Crystal; Symmetry; System; Method; Remark; Result; experimental value
C2Ge5Si5; P3m1, trigonal; -; r²SCAN; -; E_form 0.39 eV per atom; -
Ba2SrTi3O9; Cmmm; +1% biaxial strain in the (001) plane; SevenNet-l3i5 (machine-learned potential); -; atomic volume 13.0 Å^3/atom; -
L11 NiCu; R-3m, rhombohedral; -; WC; doubtful: the average over energy may be far from the value at the Fermi level itself, and can even change the other way; density of states within about 0.2 eV of the Fermi energy 0.902 states/eV per atom; -
K3Sb; P63/mmc; -; GGA-PBE; -; lowest optical-branch frequency at the BZ center (negative for an imaginary mode) 36.23 cm-1; -
GaAl3AsSb3; R3m, rhombohedral; -; SevenNet-l3i5 (machine-learned potential); -; E_form -0.22 eV per atom; -
Cu2ZrP2; P-3m1, trigonal; -; GGA-PBEsol; -; computed bandgap 0.00 eV; -
Co2PdNiGe4; Pm, monoclinic; uniaxially strained by -1% along [010]; GGA-PBEsol; -; computed bandgap 0.00 eV; -
KVSe2; R3m, rhombohedral; -; GGA-PBE; -; "density of states within about 0.2 eV of the Fermi energy 1.068 states/eV per atom; avg. Fermi velocity v_F 0.933 10⁵ m/s; spin polarisation of the electronic states near the Fermi level 100 %; largest local spin magnetic moment μ_spin 1.936 μ_B"; -
IrTe2; Pa-3; -; DFT-LDA; -; density of states within about 0.4 eV of the Fermi energy 0.664 states/eV per atom; -
Ge5Si11; Pm, monoclinic; -0.5% biaxial strain parallel to (001); GFN1-xTB (tight binding); -; computed bandgap 0.35 eV; -
CsBa2; P63/mmc, hexagonal; same cell size and shape as CsK2; DFT-LDA; -; density of states within about 0.4 eV of the Fermi energy 1.548 states/eV per atom; -
CuIn; P3m1, trigonal; -; MACE-MPA-0 (machine-learned potential); -; atomic volume 19.1 Å^3/atom; -
Al6Se7; P21/m, monoclinic; -; PET-MAD-S 1.6 (machine-learned potential); -; atomic volume 21.3 Å^3/atom; -
vanadium mononitride; P63/mmc, hexagonal; -1% biaxial strain parallel to (0001); r²SCAN; -; computed bandgap 0.00 eV; unstrained VN (NaCl type, Fm-3m): band gap = 0 eV (a metal, no gap)
strontium aluminum tantalate; P4/mmm, tetragonal; -; GGA-PBE; doubtful; m_h* (harmonic average over directions) 1.379 mₑ; -
BN; -; sheet; LAK; -; computed smallest valence-to-conduction band gap at the same k-point 5.498 eV; -